Calculated properties

transition-state theory on optB88-vdW//r2SCAN+rVV10 run on amorphous SiO₂ with 4.1 OH/nm², reaction AlHMe2 → AlC2H6* + H* (AlHMe2 = hydridodimethylaluminium) at a full inhibitor layer of (dimethylamino)trimethylsilane (bound by SiMe3(NMe2) + H* → SiC3H9* + C2H7N; 2.8 per nm²), 1.45 nm² cell, gas at 10 Pa (remark: not checked against measurements; one patch of a glass that a learned potential made; the slab has a lower form; with estimated vibrations) finished: activation energy for reaction out of the adsorbed state from the Arrhenius equation at 250 °C = 0.82 eV, log10 of the rate constant from the adsorbed state in s⁻¹ at 250 °C = 5.0, log10 of the reverse rate constant in s⁻¹ at 250 °C = -9.0, log10 of the reaction probability per impingement at T = 250 °C = -7.4
transition-state theory on r2SCAN+rVV10 run on bare Cu(111), bis(ethylcyclopentadienyl)ruthenium adsorbed on a full inhibitor layer of butyl(dimethylamino)dimethylsilane (bound by SiMe2(nBu)(NMe2) → SiC8H20N* + ½ H2; 1.3 per nm²), 1.48 nm² cell, gas at 10 Pa (remark: not checked against measurements; with estimated vibrations) finished: common logarithm of the fraction of sites occupied by the intact molecule at equilibrium at 250 °C, disregarding reactions = -6.6
transition-state theory on optB88-vdW//r2SCAN+rVV10 run on clean (110) surface of molybdenum, MoF6 adsorbed on a full inhibitor layer of bis(dimethylamino)dimethylsilane (bound by SiMe2(NMe2)2 → SiC6H17N2* + ½ H2; 2.0 per nm²), 1.54 nm² cell (remark: not checked against measurements; the adsorbed precursor is ionized, so this holds only at about one per cell; with estimated vibrations) finished: Arrhenius Ea for molecular desorption at 400 °C = 2.29 eV, log10 of the rate coefficient for molecular desorption in s⁻¹ at 250 °C = -6.8, log10 of the rate coefficient for molecular desorption in s⁻¹ at 400 °C = -1.9, log10 of the rate coefficient for molecular desorption in s⁻¹ at 550 °C = 1.3
transition-state theory on optB88-vdW//r2SCAN+rVV10 run on amorphous HfO₂ with 6.7 OH/nm², reaction O-[C3H9Si]* + LaCp3 → O-La(C5H5)2* + [C3H9Si]C5H5 (LaCp3 = tris(cyclopentadienyl)lanthanum) at a full inhibitor layer of (dimethylamino)trimethylsilane (bound by SiMe3(NMe2) + H* → SiC3H9* + C2H7N; 2.5 per nm²), 1.19 nm² cell, gas at 10 Pa (remark: not checked against measurements; one patch of a glass that a learned potential made; with estimated vibrations) finished: log10 of the rate constant from the adsorbed state in s⁻¹ at 250 °C = -17.0
transition-state theory on r2SCAN+rVV10 run on bare Ru(0001), reaction Hf(NMe2)4 → C8H23HfN4* + H* (by C-H scission; Hf(NMe2)4 = tetrakis(dimethylamido)hafnium) at a full inhibitor layer of CF3C2H4SH (bound by CF3C2H4SH → C3H4SF3* + ½ H2; 5.7 per nm²), less one molecule per cell,, 1.57 nm² cell, gas at 10 Pa (remark: not checked against measurements; an unconfirmed saddle; the reference layer relaxed to a lower form; with estimated vibrations) finished: activation energy for reaction out of the adsorbed state from the Arrhenius equation at 250 °C = 1.49 eV, base-10 logarithm of the Arrhenius A factor for reaction from the adsorbed precursor state in s⁻¹ at 250 °C = 8.6, log10 of the rate constant from the adsorbed state in s⁻¹ at 250 °C = -5.8, log10 of the reaction probability per impingement at T = 250 °C = -20.4
HSE06-D3(BJ)//r2SCAN+rVV10 run on native oxide of Co metal (wurtzite CoO(0001) model, 5.7 bridging OH groups per nm²), reaction O-H* + Mo(C6H6)2 → O-Mo(C6H6)(C6H6·H)*, 1.40 nm² cell (remark: not checked against measurements; a structure isn't fully relaxed) finished: reaction energy from the separated reactants to the adsorbed products, with the surface annealed = 0.10 eV
rev-vdW-DF2//r2SCAN+rVV10 run on bare W(110), H2 adsorbed on a full inhibitor layer of CF3COOH (bound by CF3COOH → C2OF3* + O* + ½ H2; 3.4 per nm²), 1.48 nm² cell (remark: r2SCAN+rVV10 missed its lab check on layers' densities and losses) finished: non-dissociative adsorption energy (negative if bound) = -0.02 eV
transition-state theory on rev-vdW-DF2//r2SCAN+rVV10 run on H-terminated Si(110) (one H per top-layer Si atom), reaction Si-H* + Hf(MeCp)2Me(OMe) → Si-Me* + HfH(MeCp)2(OMe) (Hf(MeCp)2Me(OMe) = methoxo(methyl)bis(methylcyclopentadienyl)hafnium), 1.25 nm² cell, gas at 10 Pa (remark: this method missed its lab check on sticking probabilities; with estimated vibrations) finished: log10 of the net turnover frequency in s⁻¹ at 150 °C, neglecting competing reactions = -20.4, log10 of the net turnover frequency in s⁻¹ at 250 °C, neglecting competing reactions = -17.0, log10 of the net turnover frequency in s⁻¹ at 350 °C, neglecting competing reactions = -14.7, log10 of the net turnover frequency in s⁻¹ at 450 °C, neglecting competing reactions = -12.9
transition-state theory on r2SCAN+rVV10 run on amorphous MoO3 with 4.1 OH per nm² (a model of molybdenum's native oxide), reaction [C2H5O]* + MoO2Cl2 → Cl* + [C2H5O]MoO2Cl at a full inhibitor layer of ethanol (bound by EtOH + OH* → C2H5O* + H2O; 3.4 per nm²), 1.46 nm² cell, gas at 10 Pa (remark: not checked against measurements; one patch of a glass that a learned potential made; with estimated vibrations) finished: Ea for desorption of the gaseous product (Arrhenius, 400 °C) = 0.94 eV, log10 of the product desorption prefactor in s⁻¹ (400 °C) = 19.3, log10(k_des/s⁻¹) of the gaseous product at 400 °C = 12.3
r2SCAN+rVV10 run on (0001) facet of hexagonal La₂O₃ bearing 10.0 hydroxyl (OH) groups per square nanometer, HfCl4 adsorbed on a full inhibitor layer of aniline (bound by aniline + OH* → C6H6N* + H2O; 3.3 per nm²), 1.20 nm² cell (remark: not checked against measurements; the slab has a lower form; the surface has many forms, and lower ones may exist) finished: non-dissociative adsorption energy (negative if bound) = -0.75 eV
optB88-vdW//r2SCAN+rVV10 run on pristine TiN(100), MoCl5 adsorbed on a full inhibitor layer of phenol (bound by phenol → C6H5O* + ½ H2; 5.6 per nm²), 1.78 nm² cell (remark: not checked against measurements; its electronic state is in doubt; the adsorbed precursor is ionized, so this holds only at about one per cell) finished: non-dissociative adsorption energy (negative if bound) = -1.28 eV
r2SCAN+rVV10 run on clean (0001) surface of cobalt, H2O adsorbed on a full inhibitor layer of ethanol (bound by EtOH → C2H5O* + ½ H2; 5.4 per nm²), 1.47 nm² cell (remark: includes a rearrangement of the surface) finished: closest approach of the molecule's O to any surface Co atom = 2.12 Å, closest approach of the molecule's H to any surface O atom = 1.47 Å, maximum fractional increase in the molecule's O-H bond length upon adsorption = 7 %, Bader net charge of the adsorbate = 0.00 e
r2SCAN+rVV10 run on a-Si₃N₄ slab terminated by NH₂ (4.3 nm⁻²) and NH (4.3 nm⁻²), reaction N-H* + Hf(NMe2)4 → N-Hf(NMe2)3* + HNMe2 (Hf(NMe2)4 = tetrakis(dimethylamido)hafnium) at a full inhibitor layer of 1,2-ethanedithiol (bound by ethanedithiol + NH2* → C2H5S2* + NH3; 3.4 per nm²), less one molecule per cell,, 1.16 nm² cell (remark: one patch of a glass that a learned potential made; the reference layer relaxed to a lower form; the slab has a lower form) finished: qB(reacting Hf, TS) from Bader charge analysis = 2.49 e
transition-state theory on ωB97M-V//r2SCAN+rVV10 run on amorphous Al₂O₃ at 7.2 OH per nm² with surface O-MoOF₃* formed via O-H* + MoOF₄ → O-MoOF₃* + HF, reaction MoOF3* + H2 → MoHOF2* + HF, 1.11 nm² cell, gas at 10 Pa (remark: not checked against measurements; a lower path may exist; one patch of a glass that a learned potential made; the slab has a lower form) finished: activation energy for reaction out of the adsorbed state from the Arrhenius equation at 250 °C = 1.44 eV, log10 of the rate constant from the adsorbed state in s⁻¹ at 250 °C = -3.3, log10 of the reverse rate constant in s⁻¹ at 250 °C = 9.7, log10 of the reaction probability per impingement at T = 250 °C = -16.2